When Cs2Zn7CdP2As4 (Fmm2, #42) is calculated with DFT-r2SCAN, the density is 5.349 g/cm³, the mean distance to the nearest neighbour is 2.657 Å, the lattice constant a is 8.330 Å, the lattice constant b is 8.407 Å, the lattice constant c is 21.23 Å and the mean distance from Zn to its 4 nearest neighbours is 2.549 Å.
When Y2RhSi2 (C2/m, #12) is calculated with vdW-DF-cx, the density of states within about 0.4 eV of the Fermi level is 0.641 states/eV per atom.